Calculated properties

When Cs3Ca2Br4Cl3 (Immm) is calculated with hybrid DFT (HSE06), the calculated energy gap is 5.97 eV.
We ran DFT (r2SCAN) on orthorhombic PrCuGe$_2$ (Cmcm, no. 63) and found that its resistivity–mean free path product along the worst axis is 39.3 ×10⁻¹⁶ Ω m².
We ran DFT (r2SCAN) on tetragonal Ba$_2$Au$_4$In$_2$Ga (I4/mmm, no. 139) and found that its color coordinate L* is 79, its a* is 5, its b* value is 5 and its C*$_{ab}$ is 7.
When Na3In3RhO8 (R-3m) is calculated with DFT (r2SCAN), the average QTAIM atomic volume of Na is 8.1 Å³, the average QTAIM atomic volume of In is 12.2 Å³, the average QTAIM atomic volume of Rh is 11.1 Å³ and the average QTAIM atomic volume of O is 14.9 Å³.
When tetragonal Zr$_2$Ti$_5$NbCo$_2$ (P4/mbm, no. 127) is calculated with DFT (r2SCAN), the real dielectric function ε$_1$(633 nm) is -2.3 and the imaginary part of the dielectric function at 633 nm is 28.
We ran DFT (r2SCAN) on orthorhombic ScNiSn (Pnma, no. 62) and found that its volume-specific absorption cross-section σ$_{abs}$/V of a small sphere in H₂O (400–700 nm) is 16 μm²/μm³ and its volume-specific absorption cross-section σ$_{abs}$/V of a small sphere in H₂O (700–1350 nm) is 6.7 μm²/μm³.
When hexagonal Pd$_6$Zn$_2$Si (P$\bar{6}$2m, no. 189) is calculated with DFT (r2SCAN), the formation enthalpy is -0.52 eV per atom.
When monoclinic LiCd$_2$InSe$_4$ (Cm, no. 8) is calculated with r2SCAN+rVV10, the energy above the hull (EAH) is 17 meV per atom, the cohesive energy E$_c$ is 3.08 eV per atom and the ρ$_{calc}$ is 5.07 g cm⁻³.
We ran r2SCAN+rVV10 on monoclinic Au$_3$F$_8$ (P2$_1$/c, no. 14) and found that its ∂E$_g$/∂p is 2.6 meV/GPa, its calculated ∂E$_g$/∂(ln V) is -0.08 eV, its calculated logarithmic volume derivative of the minimum direct bandgap is 1.22 eV, its slope of ln(magnetic moment) vs. ln(volume) is 0.06 and its bulk modulus of elasticity is 31.0 GPa.
When orthorhombic Ti$_3$Zn$_2$In$_2$ (Cmmm, no. 65) is calculated with DFT (r2SCAN), the slope of ln(magnetic moment) vs. ln(volume) is 3.41 and the bulk modulus of elasticity is 103 GPa.
We ran r2SCAN+SOC on orthorhombic Nb$_2$O$_2$(SO$_4$)$_3$ (Pna2$_1$, no. 33) and found that its spin-orbit-induced spin splitting in the valence band is 0.00 meV and its spin-splitting energy ΔE (CB) is 0.00 meV.
We ran DFT (r2SCAN) on tetragonal Li$_2$Ag$_4$InGa (P4/mmm, no. 123) and found that its unscreened Drude ħω_p is 8.01 eV, its lowest principal unscreened plasma frequency is 7.82 eV, its energy of the lowest plasmon mode is 8.41 eV, its Q$_{LSP}$ (−ε′/ε″) at 633 nm is 5.4, its solar-weighted absorptance of an optically thick sample is 18 % and its luminous transmittance T$_{lum}$ for a 10 nm thin film is 62 %.
We ran r2SCAN+U+rVV10 shifted to the HSE06 gap on Rb3V2Br9 (P63/mmc) and found that its calculated E$_{onset}$ − E$_g$ is 0.33 eV, its E$_{onset}$ (direct absorption, α = 10/μm) is 3.36 eV, its coefficient of direct absorption for 589 nm light is 0.00 per μm and its ideal PCE at 0.5 μm absorber thickness (direct transitions only) is 10.8 %.
When tetragonal Sr$_2$Pt$_4$GeSi$_3$ (P$\bar{4}$m2, no. 115) is calculated with DFT (r2SCAN), the average partial charge on strontium by Bader partitioning is 1.41 e, the average partial charge on platinum by Bader partitioning is -1.35 e, the average partial charge on germanium by Bader partitioning is 0.36 e and the average partial charge on silicon by Bader partitioning is 0.74 e.
We ran r2SCAN+U shifted to the HSE06 gap on monoclinic BiMnF$_5$ (C2/c, no. 15) and found that its E$_{onset}$ (direct absorption, α = 1/μm) is 4.45 eV, its calculated E$_{onset}$ − E$_g$ is 0.27 eV, its E$_{onset}$ (direct absorption, α = 10/μm) is 6.07 eV, its coefficient of direct absorption for 589 nm light is 0.00 per μm and its ideal PCE at 0.5 μm absorber thickness (direct transitions only) is 0.0 %.
We ran DFT (r2SCAN) on trigonal NiCuBi$_2$ (P$\bar{3}$m1, no. 164) and found that its number of 6p electrons per bismuth atom in filled states is 3.4 and its occupied Bi 6p band center relative to the Fermi level is -3.36 eV.